DFT results

| formula | symmetry | system | functional | remark | result |
|---|---|---|---|---|---|
| a-InGaZnO (In:Ga:Zn = 1:3:6) | - | O atom (bonded to 1 Ga and 3 Zn; 3.20 Å from the defect) at an O vacancy with one H 3.6 Å away (charge -1; as H on metal; the missing O was bonded to 4 Zn; the metals nearest to the vacant site are Zn at 1.6 Å, In at 1.6 Å, Zn at 1.9 Å, Zn at 3.3 Å and Zn at 3.5 Å) | HSE06 on r2SCAN geometries | such values missed their lab check; a learned potential made the glass; metals trap two of the electrons, and in HSE06 such forms are almost never as stable as charge +1 | electric quadrupole coupling constant C_Q of the O-17 nucleus 3.41 MHz |
| Al7N8Sc | Cm | Ba substitutional on Al, an ordered alloy, on the 2a site with 4 N neighbours at a mean 1.91 Å | DD-RSH-CAM | a lower state may be missing; a further charge may be stable; this method missed its lab check | maximum stable charge state 3 e; lowest stable charge state q -1 e |
| homogeneous gas reaction VOCl3 + BCl3 → V(BCl2O)Cl4 (addition route) | - | - | ωB97M-V//ωB97X-D3(BJ) | not checked against measurements | H(products) − H(reactants) at 298 K 53.9 kJ mol⁻¹; molar Gibbs energy change on reaction at 100 °C and a pressure of 1 bar 113.8 kJ mol⁻¹; molar Gibbs energy change on reaction at 200 °C and a pressure of 1 bar 131.2 kJ mol⁻¹; molar Gibbs energy change on reaction at 300 °C and a pressure of 1 bar 148.6 kJ mol⁻¹; molar Gibbs energy change on reaction at 400 °C and a pressure of 1 bar 166.0 kJ mol⁻¹ |
| initially bare GaAs(110), after adsorbing 2.2 O per nm² | - | 1.35 nm² cell | r2SCAN+rVV10 | a rebuilt layer, which a real surface needn't reach | pre-modification mean Bader charge of surface Ga that becomes bonded to 2 added O 0.68 e; mean Bader charge of surface Ga bonded to 2 added O, after modification 1.28 e; ⟨d(Ga–As)⟩ of the intact back bonds before modification for surface Ga bonded to 2 of the added O atoms 2.415 Å; mean interatomic distance along intact Ga–As back bonds in the modified surface, for surface Ga binding 2 added O 2.492 Å |
| the aqueous cleavage of the Si-O bond of Si(OSiH3)(OH)2-OH (a cluster model of SiO2) by HF2⁻ with NH4⁺ | - | 3 further explicit waters, etchant at 1 mol/L, its parts already together, associative path | ωB97M-V/C-PCM//B3LYP-D4 | this method missed its lab check; the change with temperature is unreliable | log10 k (Eyring, per bond, k in s⁻¹, 80 °C, 1 M preassociated etchant) 4.2 |
| cleavage of the Si–O bond in Si(CH3)(OH)2-OSiH3, a molecular model of low-k organosilicate glass, by the F⁻ ion in water | - | 2 further explicit waters, etchant at 1 mol/L, associative path | LC-ωPBE-D3(BJ)/SMD//B3LYP-D4 | this method missed its lab check | Gibbs free energy of the reactant complex relative to the separated reactants at 25 °C 8.5 kJ mol⁻¹; Gibbs free energy of the first transition state (Si-F bond formation) relative to the separated reactants at 25 °C 50.0 kJ mol⁻¹; ΔG_IM relative to the sum of the isolated reactants (adduct intermediate, T = 25 °C) 34.9 kJ mol⁻¹; free energy of the second transition state (Si–O bond breaking) relative to the isolated reactants at 25 °C 57.7 kJ mol⁻¹; relative free energy of the product complex (PC) at 25 °C, with the sum of the isolated reactants set to zero 24.7 kJ mol⁻¹ |
| amorphous SiO2 surface with a coverage of 4.1 OH/nm² | - | etch step (*O)3SiF + HF(g) + MeOH(g) → (*O)2SiF2 + *OH + CH3OH(g) (HF breaking the Si-O back bond, with MeOH as the proton's relay), at the Si that starts bonded to F at 1.58, O at 1.60, O at 1.61 and O at 1.63 Å, whose 1.63 Å bond breaks, 1.45 nm² cell | transition-state theory on HSE06-D3(BJ)//r2SCAN+rVV10 | r2SCAN+rVV10 missed its lab check on barriers; one patch of a glass that a learned potential made; one site of one small amorphous model; the reference surface relaxed to a lower form; the surface is metastable, as it has a lower form | log10 k (k in s⁻¹, reaction from the adsorbed state, 25 °C) -0.5; log10 k (k in s⁻¹, reaction from the adsorbed state, 250 °C) 4.8; log10 k (k in s⁻¹, reaction from the adsorbed state, 600 °C) 7.5 |
| reaction SiH2I2* → SiHI2* + H* on Si-terminated NiSi2(111) precovered with 7.8 CO per nm² | - | 1.15 nm² cell | RPBE//rev-vdW-DF2 | the layer has a lower arrangement that the search missed; the surface itself rearranges; counts from the reactant's rearranged layer; the top may be too high, as its layer is in a higher form than the reactant's; the layer is metastable; it binds differently on the clean surface | transition-state energy relative to that on the clean surface, both referenced to the gas phase 0.36 eV |
| sapphire (aluminum(III) oxide) | - | C substitutional on O next to a Ge substitutional on Al, charge 0, spin 1/2, about C1 symmetry, nucleus: O with 4 Al at 1.86 to 1.99 Å, 2.74 Å from the atom with the most spin, mean of 2 alike | r2SCAN on HSE06 geometries | - | e²qQ/h for ¹⁷O 2.22 MHz; local spin population from Voronoi analysis 0.042 electrons |
| AlNTi2 | P63/mmc | F interstitial, under 1 bar of F2, if no compound forms | r2SCAN | not checked against measurements; beyond the dilute limit, so only a formal value | common logarithm of the equilibrium F-to-host atom ratio in solid solution at 100 °C 31.3; common logarithm of the equilibrium F-to-host atom ratio in solid solution at 400 °C 15.3; common logarithm of the equilibrium F-to-host atom ratio in solid solution at 800 °C 8.0 |
| a-InGaZnO (In:Ga:Zn = 3:2:1) | - | O atom (bonded to 2 In, 1 Ga and 1 Zn at 1.93 to 2.27 Å), defect-free, quenched sample 7 | r2SCAN with semicore states | such values missed their lab check; a learned potential made the glass | electric quadrupole coupling constant C_Q of the O-17 nucleus 3.19 MHz |
| pristine Cu(111) | - | surface Cu atom (bonded to 9 Cu, and to C of the adsorbate; 0.1 Å above the adsorbate-free surface's top heavy atom; one of 3 alike) beside the adsorbed product of the step AlMe2(OiPr) → AlMe(OiPr)* + Me*, coverage 1.14 per nm² | r2SCAN ΔSCF on r2SCAN+rVV10 geometries | its lab check passed, but had no case like this; the product may have lower forms | Cu 2p3/2 core-level binding energy relative to E_F (calibrated against one experimental peak) 932.62 eV; Cu 2p3/2 BE shift from the substrate signal -0.18 eV; Cu 2p3/2 core-level shift excluding final-state screening, relative to the same line of the substrate -0.19 eV; final-state contribution to the Cu 2p3/2 core-level shift relative to the substrate peak 0.01 eV |
| hydroxyl-terminated wurtzite ZnO(0001) with bridging OH at a surface density of 5.6 nm⁻² | - | Cl atom (bonded to Al, and to Zn of the surface; Cl-Al 2.38 Å, Cl-surface Zn 2.30 Å) of intact adsorbed AlCl3, coverage 0.92 per nm² | HSE06 ΔSCF on r2SCAN+rVV10 geometries | not checked against measurements; the slab has an unscreened polarization field; partly dissociated, with a bond stretched by over 18%; at best metastable, as a reacted form is lower; a bond of the surface opens | Cl 2p3/2 BE shift (reference: Cl attached to Al in AlCl3 vapor) -4.35 eV |
| HfF4(100) with a single HfF4 unit added | - | reaction Hf(C2H5)3* + F* + C2H6(g) → Hf(C2H5)4* + HF(g) at the added Hf atom (originally bonded to 6 F), 1.52 nm² cell | rev-vdW-DF2//r2SCAN+rVV10 | not checked against measurements | ligand uptake energy (negative = exothermic) 3.04 eV |
| hydroxylated monoclinic HfO2(001), with 7.6 bridging OH per nm² | - | N atom (bonded to 2 C and Hf; one of 2 alike) of intact adsorbed HfCp(NMe2)3, coverage 0.95 per nm² | HSE06 ΔSCF on r2SCAN+rVV10 geometries | not checked against measurements; partly dissociated, with a bond stretched by over 18%; at best metastable, as a reacted form is lower | N 1s CLS referenced to N bonded to 2 C and Hf in free CpHf(NMe2)3, average of 3 like atoms -0.39 eV |
| bare, distorted (100) surface of cubic TaN | - | surface Ta atom (bonded to 5 N, and to N of the adsorbate; 0.6 Å below the adsorbate-free surface's top heavy atom; one of 2 alike) beside intact adsorbed SiH2(NHtBu)2, coverage 0.65 per nm² | PBEsol ΔSCF on r2SCAN+rVV10 geometries | its lab check passed, but had no case like this; the thin slab distorts; the surface is metastable, as it has a lower form; the slab is probably too thin, so it may be 0.4 eV off | Ta 4f7/2 BE shift from the substrate signal -0.27 eV |
| Mo-site-doped 2H-MoSe2 (P63/mmc) with an atomic ratio V/(Mo + V) of 4.17% (6.7×10²⁰ cm⁻³) | - | bulk layered crystal, periodic array of neutral dopants, at the undoped r2SCAN+rVV10 lattice, no spin-orbit coupling | r2SCAN on r2SCAN+rVV10 geometries | the same calculation in HSE06 missed its lab check | computed E_g(doped) − E_g(undoped), taken between host-like band edges -0.038 eV |
| Ni/Si-terminated NiSi(111) with one Si atom 2.5 Å below the surface replaced by Zr | - | axes b < a < c | BEEF-vdW on rescaled rev-vdW-DF2 geometries | the same calculation in rev-vdW-DF2 missed its lab check on pure metals; a whole plane shifted sideways, so it may depend on the slab's size | E_sub (Zr replacing Si, solid Zr and Si as references) 0.00 eV; impurity segregation energy, E(this site) − E(same site type 4.9 Å deep) -0.52 eV |
| bare Ge(100), with buckled dimers (p(2×2)) | - | O atom (bonded to O, and to Ge of the surface; one of 2 alike) of intact adsorbed O2, coverage 0.78 per nm² | r2SCAN on r2SCAN+rVV10 geometries | at best metastable, as a reacted form is lower; less sure, as electrons probably drifted into a level that the hole pulls down | Q_Bader of O (final state, incl. core-hole charge) -0.35 e; adsorbate Bader electron gain in the core-hole state (overstates charge transfer) 0.53 |
| adsorbate-free β-Si3N4(0001) | - | N atom (bonded to H and 2 Si, and to Si of the surface) of intact adsorbed SiMe3(NHSiMe3), coverage 0.67 per nm² | r2SCAN ΔSCF on r2SCAN+rVV10 geometries | not checked against measurements; the surface is metastable, as it has a lower form; at best metastable, as a reacted form is lower | N 1s BE shift relative to N bonded to H and 2 Si in gaseous SiMe3(NHSiMe3) 2.08 eV; initial-state part of the N 1s shift (relative to N bonded to H and 2 Si in gaseous SiMe3(NHSiMe3)) 3.54 eV; final-state (screening) part of the N 1s shift (relative to N bonded to H and 2 Si in gaseous SiMe3(NHSiMe3)) -1.46 eV |
| a-InGaZnO (In:Ga:Zn = 2:3:1) | - | O atom (bonded to 1 In, 1 Ga and 1 Zn; 3.34 Å from the defect) at an O vacancy holding one H (charge -1; as H on metal; the missing O was bonded to 1 In and 2 Ga; nearest metals Ga at 1.7 Å, In at 1.8 Å, Ga at 2.1 Å, Ga at 3.0 Å and Ga at 3.5 Å) | r2SCAN | such values missed their lab check; a learned potential made the glass; the structure isn't a minimum in HSE06; metals trap two of the electrons, and in HSE06 such forms are almost never as stable as charge +1; includes a lasting rearrangement of the glass | electric quadrupole coupling constant C_Q of the O-17 nucleus 4.74 MHz; quadrupolar asymmetry parameter η_Q 0.72 |
| wurtzite-phase Al0.67Sc0.33N(0001) layer between two molybdenum (110) contacts held at the same potential | - | 8 cation planes thick, ordered alloy with zigzag chains of the rarer cation, bcc Mo strained to fit the film, single domain, with 1/3 F added for each outermost cation at its top interface, at the top electrode | PBEsol with a finer k-mesh on r2SCAN+rVV10 geometries | the same calculation in r2SCAN+rVV10 missed its lab check; an interface reacted; includes any change in the interface's bonding | electron barrier change ΔΦ_n upon polarization switching (away from the electrode minus toward it) -0.27 eV |
| amorphous Si2N2O with NH2, OH and NH surface densities of 1.7, 3.4 and 3.4 nm⁻², respectively | - | etch step (*NH)2(*O)SiF + HF(g) → (*NH)(*O)SiF2 + *NH2 (HF breaking the Si-N back bond), at the Si that starts bonded to F at 1.59, O at 1.64, N at 1.69 and N at 1.71 Å, whose 1.71 Å bond breaks, 1.18 nm² cell | r2SCAN+rVV10 | one patch of a glass that a learned potential made; one site of one small amorphous model; the surface is metastable, as it has a lower form | vibrational zero-point correction to ΔE‡ with respect to the pre-reaction adsorption complex 0.02 eV; ΔZPE for reactant adsorption 0.05 eV |
| P on Si's site with added H near the interface of nitrided SiO2 on the polar faces of 4H-SiC | - | 5.8 Å into the 4H-SiC from interface 1, the Si face, (0001), of 4H-SiC against nitrided SiO2 | HSE06 | one site in one model; not checked against measurements | passivation reaction energy referenced to H2 molecules, with the Fermi level at midgap of 4H-SiC (negative = exothermic) 2.13 eV |